Task: estimate the DFT-HSE06 result for SrLaAg10 [Pmmm].
Answer: density of states within about 0.4 eV of the Fermi energy 0.420 states/eV per atom

Task: estimate the DFT-HSE06 result for In7P6As [R3m].
Answer: calculated largest gap near EF 1.086 eV and calculated electronic gap between occupied and empty levels 1.086 eV

Q: What does HSE06+D3(BJ) give for Ti4S6TeSe [Cm]?
A: The calculated band gap is 0.0 eV.

Q: What does DFT-r2SCAN give for Ca3Cu7Zn2 [R-3m]?
A: The C33 is 134.8 GPa, the C44 is 30.88 GPa, the Poisson's ratio νH in the Hill approximation is 0.357, the polycrystalline longitudinal sound velocity is 4.388 km/s, the speed of sound (shear waves, polycrystal) is 2.067 km/s and the elastic-constant Debye temperature TD is 273.4 K.

Task: estimate the DFT-PBEsol result for Hg substituting for In (11-fold site) in ScAuIn5 [P4/mmm] (1 in 20).
Answer: density of states within about 0.4 eV of the Fermi energy 0.441 states/eV per atom

Q: What does vdW-DF3-opt1 give for Ga substituting for Sn in MgTl2SnS4 [I-42m] (1 in 4)?
A: The substitution energy is 0.0 eV.

Q: What does DFT-HSE06 give for the (001) surface plane of Nb4SnSe8 [F-43m] (d_slab = 10.5 Å)?
A: The calculated minimum direct band gap is 0.670 eV.

Task: estimate the DFT-HSE06 result for HfNb4MoN6 [R3].
Answer: density of states within about 0.4 eV of the Fermi energy 0.125 states/eV per atom

Q: What does HISS give for the (11-20) surface plane of Ba2AuN [R3m] (d_slab = 6.0 Å) (remark: doubtful: it includes the strain energy of another functional's geometry)?
A: The γ_surf is 0.5 J/m^2.

Task: estimate the DFT-r2SCAN result for a Cd_{In} center in Mg5PdIn [P4/mmm] (1 out of 4).
Answer: substitution energy 0.3 eV

Q: What does sX-LDA give for HgIn2PbCl4 [C2/m]?
A: The calculated minimum direct band gap is 2.353 eV.

Q: What does MACE-MPA-0 (machine-learned potential) give for La3AgO6 [P2/m]?
A: The cell volume per atom is 16 Å3/atom.

Task: estimate the SOGGA result for MgSc3Pd12 [P4/mmm].
Answer: density of states within about 0.4 eV of the Fermi energy 0.797 states/eV per atom

Q: What does DFT-HSE06 give for the (110) surface of ZrCuGa [F-43m] (6.3 Å film)?
A: The electron work function is 4.0 eV.

Task: estimate the EAM (force field) result for the (001) surface of Pt2Pd5 [C2/m] (18.2 Å film).
Answer: γ_surf 1.8 J/m^2

Q: What does DFT-PBEsol give for C substituting for N (next to 3 Nb and 3 Ta) in HfTaNb4N6 [P-6m2] (1 in 24)?
A: The density of states within about 0.4 eV of the Fermi energy is 0.267 states/eV per atom.